First-principles data

With GGA-PBEsol, we obtain for the neutral ytterbium vacancy (VYb) in W₂YbLiO₈ (P2/c, #13) (48-atom simulation cell, with respect to the elemental phases) (remark: doubtful) a formation energy of 11.73 eV.
With r²SCAN, we obtain for a neutral native iron interstitial (Feᵢ) in alpha-MoFeO₄ (C2/m, #12) (24-atom simulation cell, with respect to the elemental phases) (remark: doubtful) a formation energy of 1.83 eV.
With HSE, we obtain for a neutral native germanium interstitial (Geᵢ) in SnGeSi₄N₈ (I4̄, #82) (28-atom simulation cell, with respect to the elemental phases) a formation energy of 7.57 eV.
With DFT-LDA, we obtain for a neutral native phosphorus interstitial (Pᵢ) in ZrY₂P₃ (I4/mmm, #139) (30-atom simulation cell, with respect to the elemental phases) (remark: doubtful: it includes the strain energy of another functional's geometry) a formation energy of 0.97 eV.
Calculations on a neutral In vacancy in PtInF6 (P-1) (32-atom cell, from the pure elements) with PET-OMAD-S (machine-learned potential) yield a formation energy of 3.28 eV.
With HSE, we obtain for neutral interstitial hydrogen (Hᵢ) in Ti₅Ge₃ (Fmmm, #69) (32-atom cell, Ti-rich growth conditions) (remark: doubtful: it includes the strain energy of another functional's geometry) a formation energy of -1.18 eV.
With GGA-PBEsol, we obtain for a neutral In-on-Rh antisite in IrRhIn2 (P4/mmm) (32-atom cell, from the pure elements) a formation energy of 2.44 eV.
With r²SCAN+D3(BJ), we obtain for a neutral native gallium interstitial (Gaᵢ) in Ga₅Ta₆ (P6₃/mmc, #194) (44-atom cell, Ta-rich growth conditions) a formation energy of 0.30 eV.
Calculations on neutral antimony on the zirconium site (SbZr) (site 1 of 2) in Pt₄Zr₃Sb₄ (I4̄2m, #121) (33-atom simulation cell, with respect to the elemental phases) with PET-OMat-S (machine-learned potential) yield a formation energy of 2.47 eV.
Calculations on the neutral lanthanum vacancy (VLa) in CoLaC (P4₂/mmc, #131) (24-atom simulation cell, with respect to the elemental phases) with GGA-PBEsol yield a formation energy of 5.30 eV.
Calculations on neutral interstitial oxygen (Oᵢ) in Sc₄TeSe₃ (Pmmm, #47) (32-atom simulation cell, with respect to the elemental phases) with OFR2 (remark: doubtful: it includes the strain energy of another functional's geometry) yield a formation energy of -4.34 eV.
With r²SCAN+rVV10, we obtain for neutral strontium on the yttrium site (SrY) (6-fold site) in Y₄CaSrS₈ (R3m, #160) (28-atom simulation cell, with respect to the elemental phases) a formation energy of 2.83 eV.